First-principles data

LAK on r2SCAN geometries run on amorphous In-Ga oxide (In:Ga = 1:5), In atom (bonded to 6 O; 2.88 Å from the defect) at an O vacancy (charge +2; the missing O was bonded to 2 In and 2 Ga; nearest metals Ga at 1.7 Å, Ga at 2.2 Å, In at 2.5 Å, In at 2.9 Å and Ga at 3.1 Å) (remark: such values missed their lab check, which had only other elements; a learned potential made the glass; includes a lasting rearrangement of the glass) finished: quadrupole coupling C_Q of ¹¹⁵In = -130 MHz
PBEsol (partly with r2SCAN force constants) + T-matrix and Boltzmann transport run on alpha-aluminum oxide in R-3c, Al-site Zr, uncharged defect with 1 unpaired spin, mean over directions (remark: the same calculation in r2SCAN missed its lab check; leaves out scattering by the defect's spin or reorientation; sensitive to a small gap between the defect's levels) finished: lattice thermal conductivity at 300 K (1e17 defects/cm³) = 36.4 W/(m K), lattice thermal conductivity at 300 K (1e18 defects/cm³) = 36.2 W/(m K), lattice thermal conductivity at 300 K (1e19 defects/cm³) = 34.2 W/(m K), lattice thermal conductivity at 300 K (1e20 defects/cm³) = 25.3 W/(m K), lattice thermal conductivity at 300 K (1e21 defects/cm³) = 11.9 W/(m K)
binary-encounter-Bethe (BEB) theory on G0W0 levels//ωB97X-D3(BJ) run on gaseous GeMeI3, name: triiodo(methyl)germane (remark: not checked against measurements) finished: total electron-impact ionization cross section at 10 eV = 0.196 Å², total electron-impact ionization cross section at 12 eV = 2.55 Å², total electron-impact ionization cross section at 15 eV = 6.87 Å², total electron-impact ionization cross section at 20 eV = 12.7 Å², total electron-impact ionization cross section at 30 eV = 19.5 Å², total electron-impact ionization cross section at 50 eV = 23.2 Å²
LAK on r2SCAN geometries run on amorphous indium-gallium oxide (1:2 In:Ga), In atom (bonded to 6 O; 3.02 Å from the defect) at interstitial H (charge +1; as a hydroxyl; nearest metals Ga at 2.4 Å, In at 2.6 Å, In at 2.7 Å, In at 3.0 Å and Ga at 3.1 Å) (remark: such values missed their lab check, which had only other elements; a learned potential made the glass) finished: quadrupole coupling C_Q of ¹¹⁵In = 281 MHz
r2SCAN ΔSCF on HSE06 geometries run on amorphous SiO2 on amorphous InGaZnO4, O atom (bonded to 1 Si at 1.63 Å and 2 In at 2.10 to 2.47 Å; 2.9 Å from the defect's centre; 1.5 Å into the amorphous InGaZnO4 from the interface) at an O vacancy with added N (charge 0; spin moment 1 μB; 1.3 Å into the amorphous InGaZnO4 from the interface) in a stack (remark: atoms' shifts narrowly missed their lab check; one small model of the interface; the mean of any spin-split line) finished: core-level O 1s binding-energy shift (relative to the mean line inside the amorphous InGaZnO4 without the defect) = -0.39 eV
r2SCAN+rVV10 run on Cl adsorbed on clean ZrN(100), coverage 4.8 nm⁻², reaction HCl(g) → Cl(surface) + 1/2 H2(g), in-plane supercell area: 0.84 nm2 (remark: not checked against measurements) finished: mean reaction energy (from zero up to this coverage) = -2.34 eV
LAK on r2SCAN geometries run on amorphous indium-zinc oxide (1:2 In:Zn), O atom (bonded to 2 In and 2 Zn; 3.48 Å from the defect) at interstitial H (charge +1; as a hydroxyl; nearest metals Zn at 2.3 Å, Zn at 2.4 Å, Zn at 2.5 Å, In at 2.6 Å and Zn at 2.7 Å) (remark: such values missed their lab check; a learned potential made the glass; includes a lasting rearrangement of the glass; the sign means little, as η is near 1) finished: quadrupole coupling C_Q of ¹⁷O = 1.32 MHz
r2SCAN run on amorphous gallium-zinc oxide (1:1 Ga:Zn), Zn atom (bonded to 4 O at 1.90 to 2.06 Å) (the lower in coupling of 2 such), non-defective cell, melt-quench realization 3 (remark: such values missed their lab check; a learned potential made the glass) finished: quadrupole coupling C_Q of ⁶⁷Zn = -25.8 MHz, field-gradient asymmetry η = 0.35
r2SCAN+rVV10 run on Si42C10O64 model of amorphous silicon oxycarbide containing 9 at.% carbon and no hydrogen, reaction Si-O + HBr → Si-Br + H-O of one molecule with one Si-O bond, in the final state after cleaving one typical 1.67 Å bond of a 131° Si–O–Si bridge, attacked Si center with 3 O and 1 C ligands, leaving O linked to 2 Si (remark: the glass is a bond-switching model) finished: distance from the attacked Si to the leaving O = 4.20 Å, distance from the attacked Si to the molecule's Br = 2.19 Å, distance from the molecule's Br to the transferred H = 2.09 Å, distance from the leaving O to the transferred H = 0.97 Å
PBEsol ΔSCF on r2SCAN+rVV10 geometries run on bare Cu(111), Si atom (in H3OSi; bonded to 2 H and O, and to 3 Cu of the surface) of reacted SiH3(OH) (split into H3OSi (on Cu) and H (on Cu)), coverage 1.14 per nm² (remark: not checked against measurements; other products may be lower) finished: core-level Si 2p3/2 binding-energy shift (relative to Si bonded to 3 H and O in gaseous SiH3(OH), after adding the adsorbate-free surface's work function) = -2.53 eV
ωB97M-V/C-PCM//B3LYP-D4 run on Si-N bond breaking by H3PO4(aq) in SiCN modeled as a SiF3-NHSi(CH3)3 cluster, 3 additional explicit water molecules, 1 M etchant, associative pathway, not the lowest path found (remark: this method missed its lab check; rough, as a constrained structure stands in for a saddle; ωB97M-V's Si-N barriers are far below those from measured etch rates) finished: Gibbs energy barrier at 25 °C (largest rise from the reactants or any minimum reached first) = 68.0 kJ/mol
TASK run on interstitially incorporated O close to where an amorphous HfO2 film meets a single layer of WSe2, depth of 6.8 Å in amorphous HfO2 from interface 2, 3 Hf neighbor(s) in charge state 0, 3 Hf neighbor(s) in charge state -2 (remark: one site in one model; one charge is only metastable; the defect moves or rebonds away from this site; its depth differs with its charge; the same calculation in HSE06 missed its lab check) finished: transition level above valence band of monolayer WSe2 (0/-2) = -1.08 eV
r2SCAN+rVV10//rev-vdW-DF2 run on NiCl adsorbed on the Si-terminated NiSi2(111) surface pre-covered by 8.7 Cl nm⁻², periodic surface cell of 1.15 square nanometres (remark: the same calculation in rev-vdW-DF2 missed its lab check on clean surfaces; the surface itself rearranges; the layer rearranges into a higher form than its reference, and a lower one may exist) finished: formation energy (against Ni(s), HCl(g) and H2(g)) = 0.28 eV, change in adsorption energy from the clean surface (positive if weaker) = 1.69 eV
LAK ΔSCF on r2SCAN geometries run on amorphous In-Ga-Zn oxide (In:Ga:Zn = 1:2:1), In atom (with a share of the trapped electrons; neighbours O at 2.16, 2.28 and 2.52 Å; nearest metal Ga at 3.02 Å; 2.48 Å from the defect) at interstitial H (charge -1; as a hydroxyl; nearest metals In at 2.5 Å, Zn at 2.6 Å, In at 2.7 Å, In at 2.7 Å and Zn at 2.8 Å) (remark: not checked against measurements; a learned potential made the glass; it may ionize in a larger cell; metals trap two of the electrons, and in HSE06 such forms are almost never as stable as charge +1; includes a lasting rearrangement of the glass; without the cell's charged background, about 0.2 eV higher per unit of positive charge) finished: core-level In 3d binding-energy shift (relative to its element's mean in the defect-free film) = -0.52 eV
r2SCAN+rVV10 with HSE06 band edges run on Bi3SbTe6 in R-3m, Te-site Ge, ordered alloy, Wyckoff position 6c coordinated by 3 Bi atoms at 3.07 Å on average (remark: unreliable, as a larger cell changes the relaxation energy greatly; this method missed its lab check on levels) finished: relaxation energy (hole capture at charge +3) = 0.18 eV
r2SCAN run on platinum silicide in Pnma, MnP-type cell with c > a > b, [001] shear loading on (010), otherwise stress-free (remark: in r2SCAN the structure is unstable, or nearly so, even before it's strained) finished: strain energy (at 19.2% shear strain) = 126.2 meV/atom, strain energy (at 21% shear strain) = 137.7 meV/atom
harmonic transition-state theory on optB88-vdW//rev-vdW-DF2 run on decomposition of Al(CH3)2Cl* to Al(CH3)2* + Cl* on the Al/Ni termination of NiAl(110) in the presence of preadsorbed aluminum (12.8 atoms/nm²), periodic surface cell of 0.94 square nanometres (remark: the same calculation in rev-vdW-DF2 missed its lab check on clean surfaces' barriers; an adsorbed state may be short-lived; the surface itself rearranges; further bonds break past the saddle) finished: log10 of the backward rate constant in s⁻¹ (300 °C, per site at unit coverages) = 10.2
harmonic transition-state theory on RPBE//rev-vdW-DF2 run on reaction RuCp2* → Ru(cyclo[CCHCHCHCH])(Cp)* + H* on Al/Ru-terminated RuAl(110) (remark: the reactant is unbound in this method, so this means little) finished: log10 of the forward rate constant in s⁻¹ (200 °C) = 9.5, log10 of the forward rate constant in s⁻¹ (300 °C) = 10.1, log10 of the forward rate constant in s⁻¹ (400 °C) = 10.6
r2SCAN on r2SCAN+rVV10 geometries run on β-Si3N4(0001) with 6.0 F and 6.0 NH per nm², C atom (bonded to 3 H and Al; one of 2 alike) of intact adsorbed AlMe2(OiPr), coverage 0.67 per nm² (remark: at best metastable, as a reacted form is lower) finished: Bader charge of C (ground state) = -0.72 e, Bader charge of C (with the core hole, counting its charge) = -1.37 e, adsorbate's gain of Bader electrons with the core hole (which overstates the charge transfer) = 0.05
r2SCAN+rVV10 on rev-vdW-DF2 geometries run on bare (111)-oriented aluminum surface, ordered monolayer of the phosphonic acid C6H2F5O3P (R-PO(OH)2 → RPO3H* + ½ H2, R = pentafluorophenyl), packing density 2.9 molecules/nm², 1 per supercell (remark: not checked against measurements) finished: work function of the uncoated surface = 4.14 eV
r2SCAN molecular dynamics run on p(2×2)-reconstructed Si(100) (initially bare, buckled dimers) after an uptake of 13.5 F atoms nm⁻², one impact of a neutral 35 eV Ar atom, θ_i = 0°, aimed at a spot 0.1 Å from the highest-lying Si atom, trajectory line 1.30 Å from F lying 0.8 Å above the top and 1.50 Å from F lying 0.6 Å above the top, T = 0 K, depth counted down from the host's highest atom, negative above it (remark: one trajectory, not a mean) finished: gain in potential energy (at 53 fs) = 14.19 eV, gain in potential energy (at 73.4 fs) = 19.82 eV, gain in potential energy (at 92.7 fs) = 18.95 eV, gain in potential energy (at 111.5 fs) = 19.65 eV, gain in potential energy (at 153.7 fs) = 18.83 eV, gain in potential energy (at 403 fs) = 13.58 eV
rev-vdW-DF2 run on the reaction CHCC* → CH* + C2* on Si/Ti-terminated Ti5Si3(0001) (remark: not checked against measurements; the program warned about an electronic state; an adsorbed atom has sunk below the surface) finished: reaction energy (each species adsorbed separately) = -1.58 eV
r2SCAN run on hafnium diboride in P6/mmm, Ir hopping between interstitial positions finished: Bader charge of Ir (at the transition state) = -1.01 e, magnetic moment of Ir (at the transition state) = 0 μB, relaxation volume (at the transition state) = 28.5 Å³, shortest Ir-B distance (at the transition state) = 2.06 Å, shortest Ir-Hf distance (at the transition state) = 2.16 Å
HSE06-D3(BJ)//r2SCAN+rVV10 run on α-cristobalite SiO2(101) with 4.9 single silanols per nm², reaction O-La(C5H5)2* + O3 → O-La(C5H5)(C5H5O3)* (oxidant's insertion; following O-H* + LaCp3 → O-La(C5H5)2* + CpH; the grafted La is bonded to two O and two OH of the surface), 1.63 nm² cell (remark: not checked against measurements; other bonds change too) finished: reaction energy (from the separated reactants to the product) = -0.84 eV
collision-limit rate theory on PBE0-D3(BJ)//ωB97X-D3(BJ) run on vapor-phase conversion of IrCl(CO)3 to Ir((CH3)3CNH)(CO)3 by protonolysis with (CH3)3CNH2 (byproduct HCl) (remark: the same calculation in ωB97M-V missed its lab check on rates; no saddle was found, and the real rate may be far lower) finished: log10 of an upper bound on the rate constant in cm³ molecule⁻¹ s⁻¹ (100 °C, high-pressure limit) = -23.7, log10 of an upper bound on the rate constant in cm³ molecule⁻¹ s⁻¹ (200 °C, high-pressure limit) = -21.0, log10 of an upper bound on the rate constant in cm³ molecule⁻¹ s⁻¹ (300 °C, high-pressure limit) = -19.3, log10 of an upper bound on the rate constant in cm³ molecule⁻¹ s⁻¹ (400 °C, high-pressure limit) = -18.0
PBEsol on r2SCAN geometries run on titanium monocarbide in Fm-3m, Sb diffusion via vacancies, substitutional on the Ti site, paired with V_Ti (remark: the same calculation in r2SCAN missed its lab check; a lower path may be missing) finished: activation energy of diffusion at a fixed vacancy concentration = 3.57 eV
rev-vdW-DF2 run on SiH3Cl adsorbed on the CH2CHCH2-precovered (1.7 nm⁻²), Ni/Si-terminated NiSi(111) surface, periodic surface cell of 1.16 square nanometres finished: net Bader charge on the adsorbate = -0.14 e, work function change on adsorption = 0.38 eV, highest harmonic wavenumber of the adsorbate = 2117 cm-1
r2SCAN molecular dynamics run on (0001)-oriented 4H-SiC surface bearing one H per top Si atom, recoil ejection of SiH from the surface, COM kick to SiH along the outward normal, E_recoil = 13.21 eV, 3 Si-C bonds to slab, group's Si at depth 1.49 Å from topmost atom, A_cell = 0.98 nm², T = 0 K, one run finished: force pulling the SiH back (at 100.53 fs) = 0.09 eV/Å, force pulling the SiH back (at 124.87 fs) = 0.08 eV/Å, force pulling the SiH back (at 150.03 fs) = 0.05 eV/Å
r2SCAN on r2SCAN+rVV10 geometries run on bare diamond(100), with symmetric dimers (2×1), surface C atom (bonded to H and 3 C; 0.1 Å above the adsorbate-free surface's top heavy atom) beside reacted acetylacetone (enol) (split into C5H7O2 (on C) and H (on C)), coverage 0.99 per nm² (remark: other products may be lower) finished: Bader charge of C (ground state) = -0.02 e, Bader charge of C (with the core hole, counting its charge) = -0.99 e
ωB97M-V/SMD//B3LYP-D4 with 12 explicit outer waters run on aqueous [SiO2(C6H5O3)(OH)]²⁻, tetrahedral, singlet, ligand bound by 1 phenolic O; ligand, in any protonation state: maltolate (remark: a structure keeps a stray imaginary mode) finished: total intrinsic atomic orbital charge on the outer waters = -0.70 e
r2SCAN on HSE06 geometries run on monoclinic ZrO2 in P21/c, Pb on Zr's site, charge +1, spin 1/2, about C1 symmetry, nucleus: O with 1 Pb at 2.09 Å and 2 Zr at 2.09 to 2.14 Å, 2.73 Å from the atom with the most spin finished: quadrupole coupling eQVzz/h of ¹⁷O = -4.93 MHz, net spin on the atom (in its Voronoi cell) = 0.027 electrons
r2SCAN on r2SCAN+rVV10 geometries run on 6-cation-layer rutile (P42/mnm) TiO2(110) slab in vacuum, p(2×1), clean surfaces, 1 La on Ti sites plus 1 H interstitial per 38 Å², dopants one cation layer below the surface (remark: not checked against measurements) finished: solution energy (taking up hexagonal La2O3 and H2O and giving off rutile TiO2) = 0.902 eV per La, change on doping in the vacuum-level step (face near the dopants minus far face) = 0.48 eV